{"compound": "Al2O3(0001) (α phase, bare surface)", "system": "band of the Al-O stretch of O bonded to two Al and Hf (one mode per cell) at the reacting site after the step HfCl4 → HfCl3* + Cl*, A_cell = 1.4 nm²", "method": "GGA-PBEsol", "remark": "not checked against measurements; other bonds also changed, which the equation doesn't show; the product may have lower forms; less sure, as it couples to atoms that were held", "infrared band strength per cell for out-of-plane polarisation [km/mol]": 50}
{"compound": "HfZrO4", "space_group": "P-1", "system": "interstitial Ag, an ordered alloy", "method": "DD-RSH-CAM", "remark": "this charge state isn't settled", "shortest Ag–O bond length, q = -2 [angstrom]": 2.15, "shortest Ag–O bond length, q = -3 [angstrom]": 2.19}
{"compound": "SiO2(101) (α-cristobalite) with 2.4 trimethylsiloxy groups and 2.4 OH per nm²", "system": "reaction O-H* + WF6 → O-WF5* + HF (first ligand exchange), lateral cell size 1.63 nm²", "method": "transition-state theory on r2SCAN+rVV10", "remark": "this method missed its lab check on barriers", "base-10 logarithm of the forward reaction rate (s⁻¹ per vacant site) for the gaseous reactant at 1 Torr and 100 °C": -7.4, "base-10 logarithm of the forward reaction rate (s⁻¹ per vacant site) for the gaseous reactant at 1 Torr and 200 °C": -5.8, "base-10 logarithm of the forward reaction rate (s⁻¹ per vacant site) for the gaseous reactant at 1 Torr and 300 °C": -4.7, "base-10 logarithm of the forward reaction rate (s⁻¹ per vacant site) for the gaseous reactant at 1 Torr and 400 °C": -3.9, "log10 of the first-order rate constant in s⁻¹ for barrier crossing from the adsorbed state at 100 °C": -0.5, "log10 of the first-order rate constant in s⁻¹ for barrier crossing from the adsorbed state at 200 °C": 2.0}
{"compound": "Si-C bond cleavage of the Si(OH)3-CH2F cluster by molecular HF in aqueous solution (pristine or plasma-exposed low-k film model)", "system": "microsolvated by 3 extra waters, 1 mol/L etchant, associative route", "method": "LC-ωPBE-D3(BJ)/SMD//B3LYP-D4", "remark": "this method missed its lab check; the change with temperature is unreliable", "log10 of the pseudo-first-order Eyring rate constant per bond in s⁻¹ at 80 °C and 1 mol/L etchant": -11.9}
{"compound": "a shorted capacitor of tetragonal (P4mm) PbTiO3 (001) on SrO-ended SrRuO3(001) and under SrO-ended SrVO3(001)", "system": "17 cation planes thick, ending in TiO2, cubic perovskite SrRuO3 and cubic perovskite SrVO3 strained to fit the film, abrupt single-domain model, polarized away from the top interface", "method": "RPBE on r2SCAN+rVV10 geometries", "remark": "not checked against measurements; carriers spilled into the film in r2SCAN+rVV10, so barriers and fields reflect a pinned band edge, not the interface", "out-of-plane E-field in the film (negative if depolarizing) [MV/cm]": -3.4}
{"compound": "hydroxylated monoclinic HfO2(-111), with 2.3 terminal OH and 2.3 bridging OH per nm²", "system": "surface Hf atom (bonded to 6 O, and to N of the adsorbate; 1.8 Å below the adsorbate-free surface's top heavy atom) beside the adsorbed product of the step O-Zr(C5H5)(NMe2)2* + H2O → O-Zr(C5H5)(NMe2)(OH)* + HNMe2 (earlier: ZrCp(NMe2)3 binds at O-H and loses NMe2 as HNMe2), coverage 0.76 per nm²", "method": "HSE06 ΔSCF on r2SCAN+rVV10 geometries", "remark": "its lab check passed, but had no case like this; the product may have lower forms; less sure for a transition metal in a compound", "Hf 4f7/2 CLS relative to the substrate component [eV]": 0.04}
{"compound": "indium gallium oxide (amorphous, 1 In per 5 Ga)", "system": "Ga atom (bonded to 4 O; to 5 O without the defect; 2.36 Å from the defect) at an O vacancy with one H 2.9 Å away (charge -1; as H on metal; the missing O was bonded to 4 Ga; the metals nearest to the vacant site are Ga at 1.4 Å, Ga at 1.5 Å, Ga at 2.4 Å, Ga at 3.5 Å and Ga at 3.8 Å)", "method": "r²SCAN", "remark": "not checked against measurements; a learned potential made the glass; metals trap two of the electrons, and in HSE06 such forms are almost never as stable as charge +1; without the cell's charged background, about 0.2 eV higher per unit of positive charge; with the core hole its sign may differ", "Ga 1s binding energy shift without final-state effects, relative to the Ga average in the defect-free film [eV]": -0.20, "initial-state ΔBE(Ga 1s) vs. the same atom without the defect [eV]": -0.26}
{"compound": "a single V adatom on bare TaC(100)", "method": "r2SCAN+rVV10", "remark": "this method missed its lab check on metal adatoms", "energy change on adsorbing an isolated atom on the surface (negative if bound) [eV]": -2.941}
{"compound": "diamond cubic elemental silicon", "system": "nearest-neighbor As_Si–Si_i pair, total spin moment of 1 μB in the 0 charge state and 0 μB in the -1 charge state", "method": "DD-r2SCAN", "remark": "it has rearranged away from the named sites; such values missed their lab check", "vertical luminescence energy for conduction-band electron capture, initial defect charge 0 [eV]": 0.27, "vertical photoionisation energy for electron release from charge state -1 [eV]": 0.51, "vertical emission energy for radiative capture of a hole by the defect in charge state -1 [eV]": 0.64, "vertical photoionization energy for hole emission from charge state 0 [eV]": 0.88}
{"compound": "step Ti(CH3)Cl* → TiCl* + CH3* on the (131) surface of C54-TiSi2 (a < b < c) with Si/Ti termination", "method": "rev-vdW-DF2", "remark": "this method missed its lab check; the surface itself rearranges", "intrinsic activation energy of the surface step, from the adsorbed reactant [eV]": 1.29}
{"compound": "the reaction Ni(Me-amd)2* → Ni(CH3NC(CH3)NCH2)(Me-amd)* + H* on Ni/Si-terminated NiSi(111) precovered with 2.6 N(CH3)2 per nm²", "system": "1.54 nm² cell, Me-amd: N,N'-dimethylacetamidinate", "method": "r2SCAN+rVV10//rev-vdW-DF2", "remark": "the same calculation in rev-vdW-DF2 missed its lab check on clean surfaces' barriers; the surface itself rearranges; a bond is so stretched that an adsorbate may be little more than its pieces; the layer rearranges into a higher form than its reference, and a lower one may exist; only an estimate, as no saddle converged", "intrinsic activation energy of the surface step, from the adsorbed reactant [eV]": 1.37}
{"compound": "gaseous Ni(CO)2(PMe3)", "system": "name: dicarbonyl(trimethylphosphine)nickel", "method": "G0W0@ωB97X-D3(BJ)//ωB97X-D3(BJ)", "remark": "not checked against measurements", "electron binding energy of occupied level 7, numbered downward from the highest with degenerate levels taken together [eV]": 12.2, "electron binding energy of occupied level 8, numbered downward from the highest with degenerate levels taken together [eV]": 14.0, "electron binding energy of occupied level 9, numbered downward from the highest with degenerate levels taken together [eV]": 14.1, "electron binding energy of occupied level 10, numbered downward from the highest with degenerate levels taken together [eV]": 14.5, "electron binding energy of occupied level 11, numbered downward from the highest with degenerate levels taken together [eV]": 15.1, "electron binding energy of occupied level 12, numbered downward from the highest with degenerate levels taken together [eV]": 15.1}